DFT results

cubic gallium(III) arsenide, Rh_Ga center by HSE06 => minimum Rh–As interatomic distance in charge state -2 2.37 angstrom, rhodium displacement from the lattice site in the -2 charge state 0.22 angstrom